- wurtzite ZnO with Se on 4.17% of the anion sites, stress-free, Zn48O46Se2 cell, single domain: DFT-r2SCAN (remark: the same calculation in r2SCAN+rVV10 missed its lab check) piezoelectric coefficient d33 11.1 pm/V, piezoelectric coefficient d31 -5.5 pm/V, piezoelectric coefficient d15 -12.7 pm/V, effective thin-film piezoelectric constant d33,f, clamped in plane, along c 5.67 pm/V
- bare TiN(100), reaction HfCl4 → HfCl3* + Cl* at a full inhibitor layer of bis(dimethylamino)dimethylsilane (bound by SiMe2(NMe2)2 → SiC4H12N* + C2H6N*; 1.1 per nm²), 1.78 nm² cell, gas at 10 Pa: transition-state theory on rev-vdW-DF2//r2SCAN+rVV10 (remark: not checked against measurements; includes a rearrangement of the surface; its electronic state is in doubt; other bonds change too; with estimated vibrations) log10 of the rate constant of the reverse reaction in s⁻¹ at 250 °C 9.5